Simulation summary

- reaction Ni(PF3)4(g) + SiHCl3(g) + H2(g) → NiSi(s) + 4 PF3(g) + 3 HCl(g): rev-vdW-DF2 (remark: this method missed its lab check, putting depositions too far uphill) electronic reaction energy 3.12 eV, reaction free energy with each gas at 1 bar (200 °C) -0.05 eV, reaction free energy with each gas at 1 bar (300 °C) -0.65 eV, reaction free energy with each gas at 1 bar (400 °C) -1.24 eV
- reaction Rh(EtCp)(cod)(g) + 15 NH3(g) → Rh(s) + 15 HCN(g) + 51/2 H2(g), cod: 1,5-cyclooctadiene: optB88-vdW//rev-vdW-DF2 (remark: this method missed its lab check, putting depositions too far uphill) electronic reaction energy 31.47 eV, reaction free energy with each gas at 1 bar (200 °C) 9.62 eV, reaction free energy with each gas at 1 bar (300 °C) 6.30 eV, reaction free energy with each gas at 1 bar (400 °C) 2.92 eV
- reaction Ru(cymene)(tmm)(g) + 28 N2O(g) → Ru(s) + 14 CO2(g) + 10 H2(g) + 28 N2(g), cymene: p-cymene, tmm: trimethylenemethane: r2SCAN+rVV10//rev-vdW-DF2 (remark: this method missed its lab check, putting depositions too far uphill) electronic reaction energy -64.66 eV, reaction free energy with each gas at 1 bar (200 °C) -82.97 eV, reaction free energy with each gas at 1 bar (300 °C) -86.15 eV, reaction free energy with each gas at 1 bar (400 °C) -89.41 eV
- reaction IrH(CO)4(g) + 9/4 O2(g) → Ir(s) + 4 CO2(g) + 1/2 H2O(g): r2SCAN+rVV10//rev-vdW-DF2 (remark: this method missed its lab check, putting depositions too far uphill) electronic reaction energy -11.37 eV, reaction free energy with each gas at 1 bar (200 °C) -11.57 eV, reaction free energy with each gas at 1 bar (300 °C) -11.64 eV, reaction free energy with each gas at 1 bar (400 °C) -11.72 eV
- reaction Cu(hfac)(vtms)(g) + 3 [Al(CH3)2Cl]2(g) → CuAl2(s) + Al(hfac)(CH3)2(g) + 3 Al(CH3)Cl2(g) + vtms(g) + 7/3 CH3CCH(g) + 35/6 H2(g), hfac: hexafluoroacetylacetonate, vtms: vinyltrimethylsilane, SiC5H12: rev-vdW-DF2 (remark: this method missed its lab check, putting depositions too far uphill) electronic reaction energy 8.54 eV, reaction free energy with each gas at 1 bar (200 °C) 1.52 eV, reaction free energy with each gas at 1 bar (300 °C) 0.31 eV, reaction free energy with each gas at 1 bar (400 °C) -0.90 eV
- the reaction RuCp2(g) → Ru(s) + 15/2 C(s) + 5/2 CH4(g): r2SCAN+rVV10//rev-vdW-DF2 (remark: this method missed its lab check, putting depositions too far uphill) electronic reaction energy -4.67 eV, reaction free energy with each gas at 1 bar (200 °C) -5.52 eV, reaction free energy with each gas at 1 bar (300 °C) -5.69 eV, reaction free energy with each gas at 1 bar (400 °C) -5.84 eV
- reaction Mo(PhEt)2(g) + 32/3 O3(g) → Mo(s) + 16 CO2(g) + 10 H2(g), PhEt: ethylbenzene: r2SCAN+rVV10//rev-vdW-DF2 (remark: this method missed its lab check, putting depositions too far uphill) electronic reaction energy -80.03 eV, reaction free energy with each gas at 1 bar (200 °C) -90.07 eV, reaction free energy with each gas at 1 bar (300 °C) -91.89 eV, reaction free energy with each gas at 1 bar (400 °C) -93.72 eV
- reaction Pt(CH3)2(cod)(g) + SiCl4(g) → PtSi(s) + 2 CH2CHCCH(g) + 2 CH3(g) + 4 HCl(g), cod: 1,5-cyclooctadiene: r2SCAN+rVV10//rev-vdW-DF2 (remark: this method missed its lab check, putting depositions too far uphill) electronic reaction energy 10.69 eV, reaction free energy with each gas at 1 bar (200 °C) 4.98 eV, reaction free energy with each gas at 1 bar (300 °C) 3.96 eV, reaction free energy with each gas at 1 bar (400 °C) 2.94 eV
- reaction 2 Ni(acac)2(g) + SiHCl3(g) + 3 H2(g) → Ni2Si(s) + 4 CH3C(O)CHCCH2(g) + 3 HCl(g) + 4 H2O(g), acac: acetylacetonate: r2SCAN+rVV10//rev-vdW-DF2 (remark: this method missed its lab check, putting depositions too far uphill) electronic reaction energy 8.38 eV, reaction free energy with each gas at 1 bar (200 °C) 3.52 eV, reaction free energy with each gas at 1 bar (300 °C) 2.55 eV, reaction free energy with each gas at 1 bar (400 °C) 1.58 eV
- reaction Mo(N(CH3)2)4(g) + 2/3 Si3H8(g) → MoSi2(s) + 4 HN(CH3)2(g) + 2/3 H2(g): r2SCAN+rVV10//rev-vdW-DF2 (remark: this method missed its lab check, putting depositions too far uphill) electronic reaction energy -3.75 eV, reaction free energy with each gas at 1 bar (200 °C) -5.29 eV, reaction free energy with each gas at 1 bar (300 °C) -5.66 eV, reaction free energy with each gas at 1 bar (400 °C) -6.02 eV
- reaction Sc(MeCp)3(g) + 3/2 [AlCl3]2(g) + 3 H2(g) → Al3Sc(s) + 3 cyclo[C(CH2)CHCHCHCH](g) + 9 HCl(g): RPBE//rev-vdW-DF2 (remark: this method missed its lab check, putting depositions too far uphill) electronic reaction energy 14.37 eV, reaction free energy with each gas at 1 bar (200 °C) 9.27 eV, reaction free energy with each gas at 1 bar (300 °C) 8.32 eV, reaction free energy with each gas at 1 bar (400 °C) 7.38 eV
- overall reaction Ti(CH3)Cl3 (g) + 6SiHCl3 (g) → TiSi2 (s) + SiCl3CH3 (g) + 3SiCl4 (g) + 6HCl (g): optB88-vdW//rev-vdW-DF2 (remark: this method missed its lab check, putting depositions too far uphill) electronic reaction energy 4.23 eV, reaction free energy with each gas at 1 bar (200 °C) 2.80 eV, reaction free energy with each gas at 1 bar (300 °C) 2.52 eV, reaction free energy with each gas at 1 bar (400 °C) 2.23 eV
- reaction NbCp(CO)4(g) + 2 SiH4(g) → NbSi2(s) + 5/2 C2H2(g) + 4 CO(g) + 4 H2(g): optB88-vdW//rev-vdW-DF2 (remark: this method missed its lab check, putting depositions too far uphill) electronic reaction energy 7.52 eV, reaction free energy with each gas at 1 bar (200 °C) 2.03 eV, reaction free energy with each gas at 1 bar (300 °C) 1.01 eV, reaction free energy with each gas at 1 bar (400 °C) -0.03 eV
- the reaction CoH(PF3)4(g) + 3/2 SiH3Cl(g) → CoSi(s) + 1/2 SiHCl3(g) + 4 PF3(g) + 5/2 H2(g): RPBE//rev-vdW-DF2 (remark: this method missed its lab check, putting depositions too far uphill) electronic reaction energy 0.28 eV, reaction free energy with each gas at 1 bar (200 °C) -3.08 eV, reaction free energy with each gas at 1 bar (300 °C) -3.71 eV, reaction free energy with each gas at 1 bar (400 °C) -4.33 eV
- reaction Ir(EtCp)(cod)(g) + AlI3(g) + 9/2 H2(g) → IrAl(s) + 15/2 C2H4(g) + 3/2 I2(g), cod: 1,5-cyclooctadiene: optB88-vdW//rev-vdW-DF2 (remark: this method missed its lab check, putting depositions too far uphill) electronic reaction energy 2.98 eV, reaction free energy with each gas at 1 bar (200 °C) 0.45 eV, reaction free energy with each gas at 1 bar (300 °C) -0.14 eV, reaction free energy with each gas at 1 bar (400 °C) -0.71 eV
- the reaction 2 PtF6(g) + 4 SiH3Cl(g) → Pt2Si(s) + 3 SiF4(g) + 4 H2(g) + 4 HCl(g): RPBE//rev-vdW-DF2 (remark: this method missed its lab check, putting depositions too far uphill) electronic reaction energy -30.44 eV, reaction free energy with each gas at 1 bar (200 °C) -32.98 eV, reaction free energy with each gas at 1 bar (300 °C) -33.48 eV, reaction free energy with each gas at 1 bar (400 °C) -33.99 eV
- the reaction Ti(CH3)2Cp2(g) + 17/2 [AlH(CH3)2]2(g) → Al3Ti(s) + 2 AlCp(g) + 12 Al(CH3)3(g) + 17/2 H2(g): optB88-vdW//rev-vdW-DF2 (remark: this method missed its lab check, putting depositions too far uphill) electronic reaction energy 8.12 eV, reaction free energy with each gas at 1 bar (200 °C) -1.66 eV, reaction free energy with each gas at 1 bar (300 °C) -3.52 eV, reaction free energy with each gas at 1 bar (400 °C) -5.38 eV
- reaction Ni(iPr-dad)2(g) + 2 SiH4(g) → NiSi2(s) + 4 CH3C(CH2)NH2(g) + 2 C2H4(g) + 2 H2(g), iPr-dad: 1,4-diisopropyl-1,4-diazabutadiene: rev-vdW-DF2 (remark: this method missed its lab check, putting depositions too far uphill) electronic reaction energy 0.49 eV, reaction free energy with each gas at 1 bar (200 °C) -3.62 eV, reaction free energy with each gas at 1 bar (300 °C) -4.47 eV, reaction free energy with each gas at 1 bar (400 °C) -5.31 eV
- reaction 27 Mo(s) + Mo(PhMe)2(g) → 14 Mo2C(s) + 8 H2(g): RPBE//rev-vdW-DF2 (remark: this method missed its lab check, putting depositions too far uphill) electronic reaction energy -4.79 eV, reaction free energy with each gas at 1 bar (200 °C) -10.72 eV, reaction free energy with each gas at 1 bar (300 °C) -11.52 eV, reaction free energy with each gas at 1 bar (400 °C) -12.36 eV
- reaction 7/2 RhSi(s) + [RhCl(PF3)2]2(g) → 7/3 Rh2P(s) + 5/6 RhP2(s) + 2 SiClF3(g) + 3/2 SiF4(g): r2SCAN+rVV10//rev-vdW-DF2 (remark: this method missed its lab check, putting depositions too far uphill) electronic reaction energy -11.07 eV, reaction free energy with each gas at 1 bar (200 °C) -12.83 eV, reaction free energy with each gas at 1 bar (300 °C) -13.17 eV, reaction free energy with each gas at 1 bar (400 °C) -13.49 eV
- reaction Co(tmeda)Cl2(g) + 16/3 SiH2I2(g) → CoSi2(s) + tmeda(g) + 8/3 SiI4(g) + 2/3 SiHCl3(g) + 5 H2(g), tmeda: tetramethylethylenediamine: r2SCAN+rVV10//rev-vdW-DF2 (remark: this method missed its lab check, putting depositions too far uphill) electronic reaction energy -1.70 eV, reaction free energy with each gas at 1 bar (200 °C) -2.95 eV, reaction free energy with each gas at 1 bar (300 °C) -3.17 eV, reaction free energy with each gas at 1 bar (400 °C) -3.39 eV
- the reaction 2 Ru(CO)5(g) + 9 SiH2Cl2(g) → Ru2Si3(s) + 6 SiHCl3(g) + 10 CO(g) + 6 H2(g): optB88-vdW//rev-vdW-DF2 (remark: this method missed its lab check, putting depositions too far uphill) electronic reaction energy 3.37 eV, reaction free energy with each gas at 1 bar (200 °C) -3.68 eV, reaction free energy with each gas at 1 bar (300 °C) -5.00 eV, reaction free energy with each gas at 1 bar (400 °C) -6.31 eV
- reaction of gaseous TiI4 with 4/3 SiH3N(CH3)2(g) to give solid TiSi, 1/3 SiI4(g), 4/3 HN(CH3)2(g) and 8/3 HI(g): rev-vdW-DF2 (remark: this method missed its lab check, putting depositions too far uphill) electronic reaction energy 2.20 eV, reaction free energy with each gas at 1 bar (200 °C) 1.07 eV, reaction free energy with each gas at 1 bar (300 °C) 0.84 eV, reaction free energy with each gas at 1 bar (400 °C) 0.62 eV
- reaction 4/3 NiAl(s) + Al(CH3)2Cl(g) → 2/3 Ni2Al3(s) + 1/3 AlCl3(s) + 1/2 C(s) + 3/2 CH4(g): r2SCAN+rVV10//rev-vdW-DF2 (remark: this method missed its lab check, putting depositions too far uphill) electronic reaction energy -1.47 eV, reaction free energy with each gas at 1 bar (200 °C) -1.28 eV, reaction free energy with each gas at 1 bar (300 °C) -1.24 eV, reaction free energy with each gas at 1 bar (400 °C) -1.20 eV